Computed values

r2SCAN+rVV10 on rescaled rev-vdW-DF2 geometries predicts that P diffusion into the Rh(100) surface (1.7 P atoms/nm² coverage, out of the favoured surface site into the favoured site 2.15 to 4.3 Å below the surface) (remark: not checked against measurements; the saddle leads to a state with a displaced host atom) has an overall activation barrier Ea (not ZPE-corrected) of 3.63 eV. optB88-vdW on rev-vdW-DF2 geometries predicts that an ordered monolayer of the alkyne C20H38 (R-C≡CH → RCC* + ½ H2, R = octadecyl) on (111) face of bare iridium (coverage 4.49 molecules nm⁻², 2 per surface cell) (remark: not checked against measurements; noisy by about 0.05 eV) has a substrate work function before coating of 5.77 eV.